DFT results

r2SCAN gives AuCuBa2As2 [C2/m] (+1.5% [010]/[100] shear strain) an electronic density of states near the Fermi level (within about 0.4 eV) of 0.139 states/eV per atom.